Calculated properties

Formula  Space group  System  Method  Remark  Result
Zn2GaNbN4  I-42m, tetragonal  temperature: 300  Boltzmann equation in PET-MAD, on a structure that the potential relaxed and DFT didn't  -  average phonon thermal conductivity at 300 K from Boltzmann transport with an ML potential 61.72 W m⁻¹ K⁻¹; BTE-calculated κ_latt in the direction of easiest heat flow at 300 K (ML interatomic potential) 65.13 W m⁻¹ K⁻¹; lowest principal lattice thermal conductivity (LTC) at 300 K from a phonon BTE calculation with a machine learning potential (MLP) 54.90 W m⁻¹ K⁻¹; κ_L anisotropy (max/min) at 300 K from the phonon BTE with an ML potential 1.19; direction-averaged LTC in the isotopically pure limit at 300 K (MLP-based phonon BTE) 67.77 W m⁻¹ K⁻¹; average phonon linewidth-to-frequency ratio at 300 K from the Boltzmann transport equation with a machine-learned interatomic potential 0.55 %
Cr2MoO6  P42/mnm  gap: G0W0, wavelength: 589, thickness: 500  r2SCAN+U with independent particles and G0W0's gap, where absorption reaches 1 per μm  by direct transitions alone, 0.41 eV above the indirect gap  threshold energy hν for an absorption coefficient of 1 per micron 1.60 eV
Ca3WO6  Pc, monoclinic  (0 1 0)-oriented surface  r2SCAN+U  -  E_surf 1.24 J/m²
InGaTe5  I-4, tetragonal  -  r2SCAN+rVV10  -  modulus of rigidity (G) 18 GPa; Young's modulus E 44 GPa
CrSbSiO6  P-31c  -  r2SCAN+U  -  net spin moment 0.00 μB per atom
Er2Mo2O7  I41/a  -  r2SCAN+U  -  modulus of rigidity (G) 96 GPa; Young's modulus E 248 GPa
ordered Sn0.5Si0.5Se2  I-42m, tetragonal  -  r2SCAN+rVV10  -  net spin moment 0.00 μB per atom
Ba4Zn4Sn18Ge  I-43m  temperature: 600, bands: hse06, carriers: holes, doping: 19  r2SCAN's bands fitted to HSE06's (with spin-orbit coupling)  -  HSE06 band gap of the underlying bands, including spin–orbit coupling 0.42 eV
AlSi3C3N  Pmm2, orthorhombic  -  HSE06  -  calculated bandgap 2.18 eV
La7Te8  Fm-3m, cubic  -  r2SCAN with the coupling to phonons  -  r2SCAN Sommerfeld coefficient 22.75 mJ/(mol K²)
Cu3VTe4  P-43m, cubic  temperature: 300  Boltzmann equation in r2SCAN  -  isotropic average of the lattice thermal conductivity tensor at 300 K (Boltzmann transport, r2SCAN meta-GGA) 6.45 W m⁻¹ K⁻¹; minimum principal component of κ_ph(300 K) from the BTE at the r²SCAN level 6.45 W m⁻¹ K⁻¹; anisotropy factor κ_lat(max)/κ_lat(min) at T = 300 K from the BTE with the r2SCAN meta-GGA 1.00; mean phonon Γ/ω at 300 K (r2SCAN BTE) 0.80 %; ratio of coherence conductivity κ_c to total lattice thermal conductivity κ_L at 300 K (BTE with the r2SCAN functional) 0.78 %
TiVO3  R3c  -  r2SCAN, quasi-harmonic to first order  -  average linear CTE at 300 K (r2SCAN) 6.3 ppm/K; r²SCAN mean coefficient of linear thermal expansion (CLTE) between 300 and 1000 K 7.8 ppm/K; average Grüneisen parameter at 300 K (r2SCAN) 1.28; isochoric temperature derivative of pressure at 300 K from r2SCAN 3.92 MPa/K
stannite Cu2HgSiTe4  I-42m  -  r2SCAN  -  calculated bandgap 0.29 eV
ThCr2Si2-type ScCo2Si2  -  -  PBEsol  -  modulus of rigidity (G) 98 GPa; Young's modulus E 247 GPa
TiSnF6  R-3, rhombohedral  -  r2SCAN  -  electronic part of the relative permittivity at the r²SCAN level 3.07
La13Bi11O24Se12  Amm2, orthorhombic  gap: HSE06, wavelength: 633, pitch: 285, height: 316  r2SCAN with the gap of HSE06, with independent particles  -  film n at 633 nm 2.73; 633 nm k value of the film 0.00
In3AsS2  Immm, orthorhombic  -  r2SCAN  -  density 5.96 g/cm3; decomposition energy ΔE_d (compound minus competing phases) 109 meV atom⁻¹; cohesive energy 3.14 eV per atom; Fermi-level density of states 0.25 per eV per atom
Cs4Al2O5  Pnma, orthorhombic  -  HSE06  -  calculated minimum direct band gap 4.01 eV
K4ZnMnV4O14  P-4, tetragonal  -  r2SCAN+U  -  density 2.90 g/cm3; decomposition energy ΔE_d (compound minus competing phases) 0 meV atom⁻¹
MnV2O6  P42/mnm  -  HSE06, on the structure from r2SCAN+U, of the electrons alone, at long wavelengths  -  RI 2.904; optical birefringence 0.107
TlCuO  I-4m2, tetragonal  temperature: 300  Boltzmann equation in r2SCAN+U  -  average phonon linewidth-to-frequency ratio at 300 K from the Boltzmann transport equation with r2SCAN+U 9.10 %
Cs4Zn2SnGeTe8  F222, orthorhombic  -  r2SCAN+rVV10  -  density 4.90 g/cm3; decomposition energy ΔE_d (compound minus competing phases) 1 meV atom⁻¹; cohesive energy 2.90 eV per atom
PdP2  Cmce, orthorhombic  -  Meep, on r2SCAN  -  extinction ratio of the wire-grid polariser at a wavelength of 365 nm 36.0 dB; 365 nm transmittance as a wire-grid polarizer 64 %
Pb2ZrTiO6  I4mm, tetragonal  (0 0 1)-oriented surface  r2SCAN  -  E_surf 0.75 J/m²